{"formula": "hydroxylated α-cristobalite SiO2(101) (single silanols, 4.9 OH/nm²)", "case": "band of the antisymmetric Si-O stretch of O bonded to Mg and two Si (mixed with the bend of OH bonded to Si; 2 modes per cell) at the reacting site before the step Mg-O-H* + Hf(NMe2)4 → Mg-O-Hf(NMe2)3* + HNMe2 (earlier: MgCp2 binds at O-H and loses Cp as CpH, then H2O replaces the grafted group's Cp with OH, releasing CpH), A_cell = 1.6 nm²", "xc": "r2SCAN+rVV10", "remark": "such values missed their lab check in r2SCAN+rVV10; other bonds also changed, which the equation doesn't show", "harmonic vibrational frequency (intensity-weighted average) [cm-1]": 979, "harmonic band position after H → D exchange [cm-1]": 923}
{"formula": "amorphous Y2Si2O7", "case": "reaction Si-O + NH3 → Si-NH2 + H-O of one molecule with one Si-O bond, at one 1.65 Å bond picked for a low product, with the attacked Si bonded to 4 O, and the leaving O to 1 Si and 2 Y at angles of 92° and 122° to the bond", "xc": "transition-state theory on r2SCAN+rVV10", "remark": "not checked against measurements; a learned potential made the glass; other bonds change too; may be several orders of magnitude too high; the search is unsure in glasses with a metal; includes the molecule's move from another atom, where it may react more easily; rough, as the saddle's unstable mode wasn't resolved; no tunnelling or back reaction", "log₁₀ of the elementary-step rate constant in s⁻¹ once the molecule has reached the bond, at 25 °C": -0.2}
{"formula": "O substituting for C close to the interface of SiO2 with the polar 4H-SiC surfaces", "case": "SiC side of interface 1 between Si-face 4H-SiC(0001) and SiO2, depth 0.5 Å, site with bonds to 4 Si", "xc": "DFT-HSE06", "remark": "one site in one model; shallow levels aren't counted; its depth differs with its charge", "thermodynamically stable charge state with E_F at the 4H-SiC valence band maximum [e]": 2, "most stable charge state when E_F lies at the CBM of 4H-SiC [e]": 0.00}
{"formula": "amorphous Si3N4 surface terminated with 4.3 NH2 and 4.3 NH groups per nm²", "case": "loss peak (mostly the scissor of NH2 bonded to Si) in the infrared difference spectrum (after less before, reacting groups only, field normal to the surface, 20 cm-1 line width) of the step N-H* + HfCl4 → N-HfCl3* + HCl, A_cell = 1.2 nm²", "xc": "r2SCAN+rVV10", "remark": "such values missed their lab check in r2SCAN+rVV10; one small patch, and a learned potential made the glass; the product may have lower forms", "harmonic wavenumber [cm-1]": 1572}
{"formula": "hydroxylated monoclinic HfO2(-111), with 2.3 terminal OH and 2.3 bridging OH per nm²", "case": "band of the O-H stretch of hydrogen-bonded OH bonded to two Hf (the higher in wavenumber of 2 such; one mode per cell) at the reacting site after the step O-H* + Si2Cl6 → O-Si(SiCl3)Cl2* + HCl (SiCl3 = trichlorosilyl), 1.3 nm² cell", "xc": "r2SCAN+rVV10", "remark": "such values missed their lab check in r2SCAN+rVV10; the product may have lower forms", "harmonic wavenumber [cm-1]": 3480, "harmonic band position after H → D exchange [cm-1]": 2535}
{"formula": "acetic acid adsorbed on fluorinated hexagonal La2O3(0001), with 15.0 F per nm²", "case": "coverage 0.83 per nm², intact", "xc": "r2SCAN+rVV10", "remark": "one of several forms of this termination; the surface is metastable, as it has a lower form", "sum of the net atomic Bader charges over the adsorbate [e]": 0.03, "adsorbate-induced shift of the vacuum level [eV]": -0.77}
{"formula": "HfZrO4", "sg": "P21", "case": "Zn on Zr's site, an ordered alloy", "xc": "DD-RSH-CAM", "remark": "a further charge may be stable", "highest stable defect charge state [e]": 0.00, "lowest stable net charge [e]": -2}
{"formula": "Hf in place of one Si atom 5.3 Å below the Si-terminated ZrSi2(021) surface", "case": "axes c < a < b", "xc": "BEEF-vdW on rescaled rev-vdW-DF2 geometries", "remark": "the same calculation in rev-vdW-DF2 missed its lab check on pure metals", "energy to replace one silicon atom with hafnium using the elemental solids as reservoirs [eV]": 2.22}
{"formula": "H interstitial near the GeO2–Ge(001) interface", "case": "depth 0.3 Å in amorphous GeO2 measured from interface 1, 1 O bonds in the +1 charge state, 1 Ge bonds in the -1 charge state, E_F at VBM(Ge), chemical potential from isolated H2", "xc": "DFT-HSE06", "remark": "one site in one model; includes a wider rearrangement of the stack; not checked against measurements", "defect formation energy in charge state -1 [eV]": 1.23}
{"formula": "S interface diffusion at the Ru(0001) ∥ TiN(111) CSL interface (N termination)", "case": "16:13 supercell match, relative rotation 13.9°, with the strain (0.3% and 0.3%) applied to TiN", "xc": "RPBE", "remark": "the same calculation in r2SCAN missed its lab check; an idealized interface", "energy of the segregated solute minus that at its most stable site in bulk Ru [eV]": -1.83}
{"formula": "W(Mg) Σ3 (112)/[1-10] symmetric tilt grain boundary, bcc W host with Mg at the boundary", "case": "0.74 nm² per solute atom", "xc": "DFT-r2SCAN", "remark": "this method missed its lab check", "solute segregation energy to the lowest-energy site from a substitutional site in bulk W (negative if bound) [eV]": -0.12}
{"formula": "scission of surface-bound CHCCHCCO into surface-bound CHCCHC and CO on Rh(100)", "xc": "RPBE//rev-vdW-DF2", "E_a from the adsorbed reactant [eV]": 0.56, "TS energy vs. gas-phase reactant [eV]": -3.70}